{"compound": "Mo2P2O(0001) slab", "space_group": "R-3m", "system": "12.4 Å thick film", "method": "PBE", "remark": "doubtful: it includes the strain energy of another functional's geometry", "specific surface energy [J m⁻²]": 0.59}
{"compound": "ordered Ge0.5Si2.5N4", "space_group": "R-3m", "system": "neutral N self-interstitial, 28-atom simulation cell", "method": "PBEsol", "largest atomic shift in the host crystal [Å]": 0.504}
{"compound": "V2WGe6(001) slab", "space_group": "C222", "system": "6.6 Å thick film", "method": "PBE", "work function Φ [eV]": 4.35}
{"compound": "ordered RuGe0.5Si0.5(110) slab", "space_group": "P4/mmm", "system": "8.3 Å thick film", "method": "rVV10", "remark": "doubtful: it includes the strain energy of another functional's geometry", "specific surface energy [J m⁻²]": 1.48}
{"compound": "Sn2AsBr", "space_group": "Pmn2_1", "method": "rev-vdW-DF2", "computed minimum direct energy gap [eV]": 0.766}
{"compound": "CuAu-type NiPt(110) slab", "system": "17.1 Å thick film", "method": "EAM (force field)", "specific surface energy [J m⁻²]": 2.48}
{"compound": "TiIrO4(010) slab", "space_group": "Cmmm", "system": "9.7 Å thick film", "method": "PBEsol", "work function Φ [eV]": 5.81}
{"compound": "ordered HfSe0.5S1.5", "system": "isolated sheet", "method": "PBE", "computed E_gap [eV]": 0.94}